Q: What does r2SCAN give for PtAl₂ (platinum dialuminide) in Fm3̄m, cubic (CaF2-type, hydrostatic tension)?
A: The lowest phonon frequency (over a small supercell's wavevectors without the translations, negative if imaginary, at 8% mean linear strain) is 1.44 THz and the lowest phonon frequency (over a small supercell's wavevectors without the translations, negative if imaginary, at 10% mean linear strain) is 0.61 THz.

Task: estimate the r2SCAN result for RhAl (rhodium aluminide) in Pm3̄m, cubic (fully relaxed (110)[11̄1] shear deformation).
Answer: lowest phonon frequency (over a small supercell's wavevectors without the translations, negative if imaginary, at 24.5% shear strain) 0.22 THz

Q: What does r2SCAN give for TaSi₂ (tantalum disilicide) in P6₂22, hexagonal (C40 phase, under uniaxial tensile stress along [21̄1̄0])?
A: The lowest phonon frequency (over a small supercell's wavevectors without the translations, negative if imaginary, at 15% tensile strain) is 1.14 THz.

Q: What does r2SCAN give for Ga₂O₃ (gallium sesquioxide) in R3̄c, rhombohedral (corundum structure, uniaxial tension along [0001], all other stress components relaxed) (remark: past the first instability in r2SCAN)?
A: The lowest phonon frequency (over a small supercell's wavevectors without the translations, negative if imaginary, at 12.5% tensile strain) is 2.84 THz, the lowest phonon frequency (over a small supercell's wavevectors without the translations, negative if imaginary, at 15% tensile strain) is 2.10 THz and the lowest phonon frequency (over a small supercell's wavevectors without the translations, negative if imaginary, at 17.5% tensile strain) is -0.59 THz.

Q: What does r2SCAN give for WC (tungsten monocarbide) in P6̄m2, hexagonal (isostructural with WC, tensile axis [0001], superposed isotropic pressure held at 4 GPa, remaining stresses relaxed, stress and strain with respect to the hydrostatically compressed crystal) (remark: past the first instability in r2SCAN)?
A: The lowest phonon frequency (over a small supercell's wavevectors without the translations, negative if imaginary, at 15% tensile strain) is -8.01 THz and the lowest phonon frequency (over a small supercell's wavevectors without the translations, negative if imaginary, at 22.5% tensile strain) is -11.55 THz.

Task: estimate the r2SCAN result for TaAl₃ (tantalum trialuminide) in I4/mmm, tetragonal (D0_22, (001)[010] shear superposed on 4 GPa hydrostatic pressure, other stresses relaxed, stress and strain counted from the hydrostatically loaded cell).
Answer: lowest phonon frequency (over a small supercell's wavevectors without the translations, negative if imaginary, at 14% shear strain) 2.83 THz and lowest phonon frequency (over a small supercell's wavevectors without the translations, negative if imaginary, at 21% shear strain) 0.92 THz

Task: estimate the r2SCAN result for ZnTe in F-43m (in tension along [100], other stresses relaxed).
Answer: lowest phonon frequency (over a small supercell's wavevectors without the translations, negative if imaginary, at 25% tensile strain) 1.16 THz and lowest phonon frequency (over a small supercell's wavevectors without the translations, negative if imaginary, at 27.5% tensile strain) 0.84 THz

Task: estimate the r2SCAN result for Be in P63/mmc (in shear on (0001) along [2-1-10], other stresses relaxed).
Answer: lowest phonon frequency (over a small supercell's wavevectors without the translations, negative if imaginary, at 15.8% shear strain) 8.92 THz

Task: estimate the r2SCAN result for V2AlC in P63/mmc (MAX-phase structure, in tension along [0001], other stresses relaxed).
Answer: lowest phonon frequency (over a small supercell's wavevectors without the translations, negative if imaginary, at 17.5% tensile strain) 1.65 THz

Q: What does r2SCAN give for NiAl (nickel monoaluminide) in Pm3̄m, cubic (fully relaxed (001)[100] shear deformation) (remark: past the first instability in r2SCAN)?
A: The lowest phonon frequency (over a small supercell's wavevectors without the translations, negative if imaginary, at 19.2% shear strain) is -1.51 THz.

Task: estimate the r2SCAN result for NbSi2 in P6222 (C40 structure, in shear on (11-20) along [0001], other stresses relaxed) (remark: past the first instability in r2SCAN).
Answer: lowest phonon frequency (of the zone-centre optical modes, negative if imaginary, at 21% shear strain) 2.46 THz

Task: estimate the r2SCAN result for AlN in F-43m (in shear on (111) along [-1-12], other stresses relaxed).
Answer: lowest phonon frequency (over a small supercell's wavevectors without the translations, negative if imaginary, at 14% shear strain) 6.04 THz and lowest phonon frequency (over a small supercell's wavevectors without the translations, negative if imaginary, at 17.5% shear strain) 5.60 THz